DFT results

crystal & system & theory & remark & result \\
\hline
a-InGaZnO (In:Ga:Zn = 2:1:3) & O atom (bonded to 1 In, 1 Ga and 1 Zn at 1.81 to 2.16 Å), quenched, defect-free, sample ID 5 & r²SCAN & such values missed their lab check; a learned potential made the glass & ¹⁷O quadrupolar coupling constant C_Q 4.13 MHz; EFG asymmetry parameter η 0.89 \\
amorphous gallium zinc oxide with an atomic Ga:Zn ratio of 2:1 & O atom (bonded to 4 Zn at 1.89 to 2.07 Å), quenched, defect-free, sample ID 7 & HSE06 on r2SCAN geometries & such values missed their lab check; a learned potential made the glass & ¹⁷O quadrupolar coupling constant C_Q -3.65 MHz \\
a-InGaZnO (In:Ga:Zn = 1:3:6) & O atom (bonded to 1 In, 1 Ga and 2 Zn; 3.57 Å from the defect) at an O vacancy (charge 0; the missing O was bonded to 4 Zn; nearest metals Zn at 1.6 Å, Zn at 1.8 Å, Zn at 1.9 Å, Zn at 2.6 Å and Ga at 3.5 Å) & HSE06 on r2SCAN geometries & such values missed their lab check; a learned potential made the glass & ¹⁷O quadrupolar coupling constant C_Q -3.74 MHz \\
amorphous gallium zinc oxide with an atomic Ga:Zn ratio of 5:1 & O atom (bonded to 2 Ga and 1 Zn; 2.51 Å from the defect) at an O vacancy (charge +2; the missing O was bonded to 3 Ga; nearest metals Ga at 2.2 Å, Ga at 2.5 Å, Ga at 2.6 Å, Ga at 3.1 Å and Zn at 3.1 Å) & LAK on r2SCAN geometries & such values missed their lab check; a learned potential made the glass & ¹⁷O quadrupolar coupling constant C_Q 6.31 MHz \\